Simulation summary

transition-state theory on optB88-vdW//r²SCAN+rVV10 gives the reaction [C6H6N]* + SiH3(NSi2H6) → NSi2H6* + [C6H6N]SiH3 at a full inhibitor layer of aniline (bound by aniline → C6H6N* + ½ H2; 5.4 per nm²), less one molecule per cell, on bare Cu(111) surface (1.48 nm² periodic slab, gas held at 10 Pa) (remark: not checked against measurements; a higher saddle may lie on the way; from a constrained structure, not a true saddle; the top may be a constrained point on the way into the layer; with estimated vibrations) a log10 of the rate constant of the reaction from the adsorbed state in s⁻¹ (250 °C) of -14.1.

transition-state theory on HSE06-D3(BJ)//r²SCAN+rVV10 gives the reaction HfCl4 → HfCl3* + Cl* at a full inhibitor layer of aniline (bound by aniline → C6H6N* + H*; 2.7 per nm²), less one molecule per cell, on bare amorphous Al2O3 (1.11 nm² cell, gas at 10 Pa) (remark: not checked against measurements; one patch of a glass that a learned potential made; with estimated vibrations) a Arrhenius activation energy of the reaction from the adsorbed state (250 °C) of 1.04 eV, a log10 of the rate constant of the reaction from the adsorbed state in s⁻¹ (250 °C) of 3.1, a log10 of the reverse rate constant in s⁻¹ (250 °C) of 3.0 and a log10 of the forward rate per site in s⁻¹, ignoring the reverse reaction (250 °C) of 3.0.

transition-state theory on r²SCAN+rVV10 gives the reaction [C2H5O]* + RuCp2 → C5H5* + [C2H5O]Ru(C5H5) (RuCp2 = bis(cyclopentadienyl)ruthenium) at a full inhibitor layer of ethanol (bound by EtOH → C2H5O* + ½ H2; 5.7 per nm²) on bare Ru(0001) surface (1.57 nm² periodic slab, gas held at 10 Pa) (remark: not checked against measurements; a lower path may exist; from a constrained structure, not a true saddle; with estimated vibrations) a log10 of the prefactor of the reaction from the adsorbed state in s⁻¹ (250 °C) of 12.1 and a log10 of the rate constant of the reaction from the adsorbed state in s⁻¹ (250 °C) of -20.3.

transition-state theory on optB88-vdW//r²SCAN+rVV10 gives the reaction Ge-H* + MoO2Cl2 → Ge-(MoO2Cl2·H)* on Si0.5Ge0.5(100) with Si-OH and Ge-H on every dimer, zigzagging between the two sides of the row (1.22 nm² periodic slab, gas held at 10 Pa) (remark: r2SCAN+rVV10 missed its lab check on sticking probabilities; a lower, reacted state exists; one random arrangement of the alloy; with estimated vibrations) a log10 of the rate constant of the reaction from the adsorbed state in s⁻¹ (250 °C) of 7.6.

r²SCAN+rVV10 predicts that the reaction Mo(NtBu)2(NMe2)* + H2 → MoH(NtBu)(NHtBu)(NMe2)* on O-Mo(NtBu)2(NMe2)* on amorphous HfO2 (6.7 OH nm⁻²) formed from (tBuN)2(NMe2)2Mo and O-H* by HNMe2 elimination (2.39 nm² supercell) (remark: not checked against measurements; one patch of a glass that a learned potential made; other bonds change too; the reference surface relaxed to a lower form) has an activation barrier (from the adsorbed state) of 1.31 eV, a transition-state energy (relative to the separated reactants) of 1.23 eV and a reaction energy (from the separated reactants to the adsorbed products) of 0.00 eV.

r²SCAN+rVV10 gives the reaction O-H* + TiBr4 → O-TiBr3* + HBr at a full inhibitor layer of (dimethylamino)trimethylsilane (bound by SiMe3(NMe2) + H* → SiC3H9* + C2H7N; 2.8 per nm²) on amorphous SiO2 with 4.1 OH per nm² (1.45 nm² cell) (remark: one patch of a glass that a learned potential made; the slab has a lower form) a reacting H-Br distance at the transition state of 1.53 Å, a reacting Ti-O distance at the transition state of 1.93 Å, a reacting O-H distance at the transition state of 1.46 Å and a reacting Ti-Br distance at the transition state of 3.06 Å.

transition-state theory on optB88-vdW//r²SCAN+rVV10 gives the reaction [C4H7O2]* + Ru(EtCp)2 → EtCp* + [C4H7O2]Ru(EtCp)* (Ru(EtCp)2 = bis(ethylcyclopentadienyl)ruthenium) at a full inhibitor layer of butanoic acid (bound by nPrCOOH → C4H7O2* + ½ H2; 5.6 per nm²), less one molecule per cell, on bare TiN(100) (1.78 nm² cell, gas at 10 Pa) (remark: not checked against measurements; a lower path may exist; from a constrained structure, not a true saddle; the final products' energy is unknown; with estimated vibrations) a log10 of the net rate per site in s⁻¹, ignoring competing reactions (150 °C) of -58.1, a log10 of the net rate per site in s⁻¹, ignoring competing reactions (250 °C) of -47.2 and a log10 of the net rate per site in s⁻¹, ignoring competing reactions (350 °C) of -39.7.

rev-vdW-DF2//r²SCAN+rVV10 predicts that the reaction Si-H* + MoCl5 → Si-Cl* + MoHCl4 at a full inhibitor layer of butanethiol (bound by BuSH + NH2* → C4H9S* + NH3; 3.4 per nm²), less one molecule per cell, on Si(100)-(2×1), with one NH2 and one H on each dimer, and every NH2 on the same side of the row (1.18 nm² cell) (remark: not checked against measurements) has a reaction energy (from the separated reactants to the adsorbed products) of -0.80 eV and a reaction energy (from the separated reactants to the separated products) of -0.14 eV.

transition-state theory on optB88-vdW//r²SCAN+rVV10 predicts that MoCl5 adsorbed on a full inhibitor layer of acetone (bound by acetone → C3H5O* + ½ H2; 4.7 per nm²) on bare W(110) surface (1.48 nm² periodic slab, gas held at 10 Pa) (remark: not checked against measurements; each molecule is taken to wait as the bound ion; the adsorbed precursor is ionized, so this holds only at about one per cell; with estimated vibrations) has a log10 of the equilibrium fractional coverage by the intact molecule, ignoring reactions (400 °C) of -0.7.

transition-state theory on optB88-vdW//r²SCAN+rVV10 gives the reaction Ru(acac)(CO)2* + H2 → RuH(CO)2* + Hacac on amorphous Ta2O5 with 4.7 OH per nm², carrying the product of O-H* + Ru(acac)2(CO)2 → O-Ru(acac)(CO)2* + Hacac (1.27 nm² periodic slab, gas held at 10 Pa) (remark: not checked against measurements; a lower path may exist; one patch of a glass that a learned potential made; the precursor's own reaction is doubtful; the reference surface relaxed to a lower form; the slab has a lower form) a log10 of the net rate per site in s⁻¹, ignoring competing reactions (150 °C) of -16.6, a log10 of the net rate per site in s⁻¹, ignoring competing reactions (250 °C) of -12.8, a log10 of the net rate per site in s⁻¹, ignoring competing reactions (350 °C) of -10.2 and a log10 of the net rate per site in s⁻¹, ignoring competing reactions (450 °C) of -8.4.

transition-state theory on rev-vdW-DF2//r²SCAN+rVV10 predicts that the reaction [C4H9O3P]H* + MoO2Cl2 → [C4H9O3P]MoOCl2(OH)* at a full inhibitor layer of butylphosphonic acid (bound by BuPO3H2 → PC4H10O3* + H*; 2.8 per nm²) on (0001) surface of wurtzite CoO bearing 5.7 bridging OH groups per square nanometre, representing cobalt native oxide (1.40 nm² periodic slab, gas held at 10 Pa) (remark: not checked against measurements; this method nearly closes the oxide's gap; with estimated vibrations) has a log10 of the rate constant of the reaction from the adsorbed state in s⁻¹ (400 °C) of 12.4.

r²SCAN+rVV10 gives the reaction N-H* + Mo(PhEt)2 → N-Mo(PhEt)(PhEt·H)* (Mo(PhEt)2 = bis(ethylbenzene)molybdenum) on amorphous Si2N2O with 1.7 NH2, 3.4 OH and 3.4 NH per nm² (1.18 nm² cell) (remark: this method missed its lab check on barriers; a lower path may exist; crowded by its periodic images; its edge-sharing tetrahedra may be unusually reactive; one patch of a glass that a learned potential made; the slab has a lower form) an activation barrier (from the adsorbed state) of 2.32 eV and a transition-state energy (relative to the separated reactants) of 1.35 eV.

r²SCAN+rVV10 gives the reaction MoCl5 → MoCl5* (between the inhibitors) at a full inhibitor layer of hexanethiol (bound by HexSH → C6H13S* + ½ H2; 5.9 per nm²), less one molecule per cell, on bare Mo(110) surface (1.54 nm² supercell) (remark: not checked against measurements; the inhibitors move aside, over an unknown barrier; the reference layer relaxed to a lower form; the top may be a constrained point on the way into the layer) a transition-state energy (relative to the separated reactants) of -1.22 eV.

transition-state theory on HSE06-D3(BJ)//r²SCAN+rVV10 gives H2 adsorbed on AlN(0001), with NH2 on three in four of the top Al atoms and NH3 on the rest, carrying the product of RuCpEt(CO)2 → Ru(C5H5)Et(CO)* + CO (1.00 nm² supercell) (remark: not checked against measurements; the polar slab has an unscreened field; the precursor's own reaction is doubtful) a Arrhenius activation energy of molecular desorption (250 °C) of 0.01 eV, a log10 of the rate constant of molecular desorption in s⁻¹ (150 °C) of 12.2, a log10 of the rate constant of molecular desorption in s⁻¹ (250 °C) of 12.2, a log10 of the rate constant of molecular desorption in s⁻¹ (350 °C) of 12.2 and a log10 of the rate constant of molecular desorption in s⁻¹ (450 °C) of 12.2.

r²SCAN+rVV10 predicts that the reaction O-H* + HfCpCl3 → O-HfCl3* + CpH (HfCpCl3 = trichloro(cyclopentadienyl)hafnium) on amorphous RuO2 film on Ru(0001) bearing 3.8 OH/nm² (model of the native oxide on Ru) (1.57 nm² supercell) (remark: a structure isn't fully relaxed; one patch of a glass that a learned potential made) has a H-C distance at the transition state (a bond that the reaction forms) of 1.33 Å, a Hf-O distance at the transition state (a bond that the reaction forms) of 2.00 Å, a O-H distance at the transition state (a bond that the reaction breaks) of 1.31 Å, a Hf-C distance at the transition state (a bond that the reaction breaks, shortest of 5) of 2.59 Å, a Hf-C distance at the transition state (a bond that the reaction breaks, longest of 5) of 3.49 Å and a lower bound on the transition state's imaginary frequency of 1059 cm-1.

optB88-vdW//r²SCAN+rVV10 predicts that the reaction B2H6 → B2H5* + H* (with further changes of bonds) on dimerized Ge(100)-(2×1) surface saturated with one H atom per dimer atom (1.28 nm² supercell) (remark: r2SCAN+rVV10 missed its lab check on barriers; a lower path may exist) has an activation barrier (from the adsorbed state) of 2.64 eV and a transition-state energy (relative to the separated reactants) of 2.36 eV.